Formula	Case	Method	Remark	Relative energy ΔE of the reactant complex (free gas + empty glass = 0) [eV]
SnO₂ (amorphous)	reaction Sn-O + H2O → Sn-OH + H-O of one molecule with one Sn-O bond, one representative bond, d(Sn–O) = 2.04 Å, forming ∠Sn–O–Sn = 109° and 133°, attacked Sn bound to 7 O, leaving O to 3 Sn	PBE0-D3(BJ) on r2SCAN+rVV10 geometries	not checked against measurements; a learned potential made the glass; other bonds change too; the search is unsure in glasses with a metal	0.72
Si-rich a-SiN:H with 13 at.% H (Si₅₂N₅₆H₁₆ model)	reaction Si-N + HBr → Si-Br + H-N of one molecule with one Si-N bond, one site selected as typical, initial bond length 1.75 Å, attacked Si linked to 1 H and 3 N, leaving-group N to 3 Si at 108° and 133° to the bond being broken	r2SCAN+rVV10	not checked against measurements; the glass is a bond-switching model	1.75
phosphosilicate glass (PSG) with P:Si = 1:8 (Si₃₂P₄O₇₄ model)	reaction P=O + H2 → P(H)-OH of one molecule with one P=O bond, representative site with d(P=O) = 1.45 Å, nearest-neighbour O at 1.45, 1.57, 1.57 and 1.58 Å from the attacked P, =O atom bound to 1 P	rev-vdW-DF2 on r2SCAN+rVV10 geometries	not checked against measurements; the glass is a bond-switching model	-0.13
borophosphosilicate glass with three B and two P to 14 Si (modelled as Si28B6P4O75)	reaction P-O + CH3OH → P-OCH3 + H-O of one molecule with one P-O bond, at one 1.59 Å bond picked as typical, with the attacked P bonded to 4 O, and the leaving O to 1 P and 1 Si at an angle of 129° to the bond	rev-vdW-DF2 on r2SCAN+rVV10 geometries	not checked against measurements; the glass is a bond-switching model	0.23
amorphous GeSe	reaction Ge-Ge + H2O → Ge-OH + H-Ge of one molecule with one Ge-Ge bond, at one 2.59 Å bond picked for a low transition state and for a low product, with the attacked Ge bonded to 2 Se and 1 Ge, and the leaving Ge to 3 Se and 1 Ge at angles of 107°, 116° and 122° to the bond	rev-vdW-DF2 on r2SCAN+rVV10 geometries	not checked against measurements; a learned potential made the glass	0.04
InGaZnO₄ (amorphous)	reaction In-O + H2 → In-H + H-O of one molecule with one In-O bond, site: one bond selected for low TS energy, length: 2.09 Å, attacked In neighbours: 5 O, leaving O neighbours: 1 Zn + 2 In, angles to the bond at O: 93°, 132°	PBE0-D3(BJ) on r2SCAN+rVV10 geometries	not checked against measurements; a learned potential made the glass; other bonds change too; the search is unsure in glasses with a metal; includes a lasting rearrangement of the glass	0.32
borosilicate glass (BSG) with 4 B atoms per 15 Si atoms (Si₃₀B₈O₇₂ cell)	reaction Si-O + H2 → Si-H + H-O of one molecule with one Si-O bond, at one 1.62 Å bond selected for a low transition-state energy, attacked Si coordinated by 4 O, leaving O by 1 B and 1 Si, Si–O–B angle 136°	r2SCAN+rVV10	not checked against measurements; the glass is a bond-switching model	-0.12
amorphous As2Se3	reaction As-As + HF → As-F + H-As of one molecule with one As-As bond, at one 2.55 Å bond picked for a low transition state, with the attacked As bonded to 2 Se and 1 As, and the leaving As to 2 Se and 1 As at angles of 101° and 103° to the bond	r2SCAN on r2SCAN+rVV10 geometries	not checked against measurements; a learned potential made the glass	-0.34